Simulation summary

| formula | space group | functional | remark | static εr |
|---|---|---|---|---|
| CsKLiSb | P21/m | DFT (PBEsol) | doubtful | 12.8 |
| vacancy-ordered double perovskite Cs2TeBr6 | - | DFT (r2SCAN) | - | 7.4 |